formula  symmetry  case  method  remark  result  observed
SrCa₆ intermetallic  R-3  -  MACE-MPA-0 (machine-learned potential)  -  atomic volume 43.5 Å3/atom  -
PtAl₄Si (platinum aluminum silicide)  R-3m  -  hybrid DFT (HSE06)  -  D(E) averaged from about 0.4 eV below to about 0.4 eV above EF 0.285 states/eV per atom  -
NaMgAsO₄  I-4  point defect Si_As, 1 of 5 replaced  MVS  -  total spin moment per cell 1.002 μB; largest atomic spin magnetic moment 0.209 μB  -
KLi₂SbSe₄  I-42m  (100) face, thickness t = 7.0 Å  mBEEF  -  CBM depth below vacuum 3.98 eV  -
Co2ZnAl3  P4/mmm  (101) surface, 8.2 Å film  hybrid DFT (HSE06)  -  magnetic moment 0.39 Bohr magnetons per atom  -
Pa3As4  I-43d  -  r2SCAN+D4+SOC  -  D(E) averaged from about 0.4 eV below to about 0.4 eV above EF 1.789 states/eV per atom  -
chalcopyrite zinc silicon nitride  -  point defect Ga_Zn, 1 of 10 replaced  hybrid DFT (HSE06)  -  calculated widest DOS gap near the Fermi level EF 4.406 eV; calculated E_gap (HOMO-LUMO) 0.000 eV  -
Ca₄NiS₆ (calcium nickel sulfide)  R-3c  -  hybrid DFT (HSE06)  -  atomic volume 21.3 Å3/atom  -
SiGe  P21/m  -  hybrid DFT (HSE06)  -  calculated minimum direct band gap 1.087 eV  -
CuSO₃  C2/m  point defect N_O (2-fold site), 1 of 18 replaced  rVV10  -  substitution energy E_sub 3.68 eV  -
Ca₂Zn₄InGa₃ intermetallic  P-4m2  neutral point defect Vac_Zn (site 3 of 3), 30-atom host supercell, chemical potentials taken from the elemental phases  DFT (PBEsol)  -  defect formation enthalpy ΔHf 0.69 eV  -
fergusonite gadolinium tantalate  C2/c  point defect Hf_Gd, 1 of 4 replaced  DFT (PBEsol)  doubtful  substitution energy E_sub 2.03 eV  -
Hf2Si  I4/mcm  Ag substituting for Hf, 1 in 16  rev-vdW-DF2  doubtful: it includes the strain energy of another functional's geometry  substitution energy E_sub 2.35 eV  -
purple plague (AuAl₂)  Fm-3m  point defect Sb_Al, 1 of 16 replaced  DFT-LDA  -  D(E) averaged from about 0.4 eV below to about 0.4 eV above EF 0.268 states/eV per atom  -
FrNiBr₃ (francium nickel bromide)  P6₃/mmc  neutral point defect Frᵢ, 30-atom host supercell, chemical potentials taken from the elemental phases  DFT (r2SCAN)  -  defect formation enthalpy ΔHf 0.69 eV  -
tungsten trioxide  Pbcm  -  hybrid DFT (HSE06)  -  calculated widest DOS gap near the Fermi level EF 2.659 eV; calculated E_gap (HOMO-LUMO) 2.659 eV  WO3 (phase not stated): band gap 2.6 eV (direct)
fergusonite lutetium niobate  C2/c  -  BLYP+U  -  calculated widest DOS gap near the Fermi level EF 3.691 eV; calculated E_gap (HOMO-LUMO) 3.691 eV  -
Sc₃Ru₂Cu intermetallic  P4/mmm  (110) face, thickness t = 6.8 Å  r2SCAN+rVV10  -  electron work function 4.17 eV  -
Mo₂SSe₂Te  -  point defect Br_S in a sheet, 25% Br substitution  hybrid DFT (HSE06)  doubtful  ionization potential (IP) 4.28 eV  -
UCuGa intermetallic  P6₃/mmc  (11-20) face, thickness t = 9.1 Å  DFT (r2SCAN)  -  D(E) averaged from about 0.2 eV below to about 0.2 eV above EF 1.040 states/eV per atom; spin polarization ratio near the Fermi energy 43.68 %; largest atomic spin magnetic moment 2.607 μB  -
LaRhP (lanthanum rhodium phosphide)  I4₁md  point defect Sr_La, 1 of 10 replaced  SevenNet-l3i5 (machine-learned potential)  -  substitution energy E_sub 0.94 eV  -
Pt₅PbSi (platinum lead silicide)  P4/mmm  point defect Bi_Si, 1 of 4 replaced  AM05  doubtful: it includes the strain energy of another functional's geometry  substitution energy E_sub 3.87 eV  -
Ga₄AlN₂AsP₂  Pm  -  DFT (PBEsol)  -  formation energy from the elements -0.26 eV/atom  -
C-type yttrium oxide  -  vanadium on the yttrium site (site 1 of 2), 1 of 16 replaced  hybrid DFT (HSE06)  doubtful: it includes the strain energy of another functional's geometry  substitution energy E_sub 3.11 eV  -
Mg₄SiGe₃P₂As₆  P1  -  hybrid DFT (HSE06)  -  Mg₂Si₂PAs₃–Mg₂Ge₂PAs₃ mixing energy (C2 endmembers as reference) 0.579 meV per atom  -
ordered Cd₀.₆Hg₀.₄Se  Imm2  -  DFT (r2SCAN)  -  a 4.358 Å; cell parameter along the b axis 21.76 Å; c-axis lattice parameter 6.141 Å  -
titanium monoselenide  P-6m2  point defect Te_Se, 1 of 18 replaced  DFT (r2SCAN)  -  substitution energy E_sub 1.52 eV  -
MgZn₄S₄Te  R3m  (11-20) face, thickness t = 5.9 Å  DFT (r2SCAN)  -  calculated bandgap energy 2.70 eV  -
PtPdZn₄ intermetallic  C2/m  (100) face, thickness t = 12.2 Å  DFT (r2SCAN)  -  surface formation energy 1.03 J/m2  -
ZrTiSe4  P2/m  Sc substituting for Ti, 1 in 4  vdW-DF-C09  -  D(E) averaged from about 0.4 eV below to about 0.4 eV above EF 0.213 states/eV per atom  -
Y2Mo2Ge2C  C2/m  (100) surface, 9.2 Å film  hybrid DFT (HSE06)  -  D(E) averaged from about 0.2 eV below to about 0.2 eV above EF 0.390 states/eV per atom  -
Li₂TiN₂ (lithium titanium nitride)  P-3m1  (11-20) face, thickness t = 7.6 Å  hybrid DFT (HSE06)  -  calculated bandgap energy 2.06 eV  -